DFT results

1. hafnium vanadium nickel silicide HfV2NiSi2 [R-3m]: SevenNet-l3i5 (machine-learned potential) (remark: doubtful: it relaxed to a cell whose proportions differ from the given one's by over 8%) ΔE_f -0.1 eV/atom
2. Co-Ga-Al compound Co3Ga2Al [I4/mmm], ordered, space group I4/mmm, 56% unlike pairs: SevenNet-0 (machine-learned potential) ΔE_f -0.4 eV/atom
3. Ag3Cu2NiBi2 [R3m]: DFT (LDA) ΔE_f 0.3 eV/atom
4. La-Pd-Cu compound La2Pd2Cu [C2/m]: DFT-r2SCAN ΔE_f -0.7 eV/atom
5. Ti4InGeN2 [P-6m2]: r2SCAN+rVV10 (remark: doubtful: it includes the strain energy of another functional's geometry) ΔE_f -1.3 eV/atom
6. manganese cobalt hafnium silicide MnCoHfSi2 [I-4m2]: DFT (LDA) ΔE_f -0.7 eV/atom
7. Ba-Cu-Zn compound BaCuZn2 [R-3m]: MACE-MPA-0 (machine-learned potential) ΔE_f -0.2 eV/atom
8. Cd4ZnSe3STe [C2], ordered, space group C2, 40% unlike pairs: DFT-HSE06 ΔE_f -0.7 eV/atom
9. ZnGa2GeO6 [P-3m1]: DFT (LDA) (remark: doubtful: it includes the strain energy of another functional's geometry) ΔE_f -1.9 eV/atom
10. potassium lanthanum hafnium oxide KLaHf2O6 [Fm-3m]: DFT-PBEsol ΔE_f -3.3 eV/atom
11. GeMnSe4 [C2/m]: rVV10 ΔE_f -0.3 eV/atom
12. Ta-Rh-Au compound TaRhAu [I4mm]: RPA@r2SCAN ΔE_f -0.4 eV/atom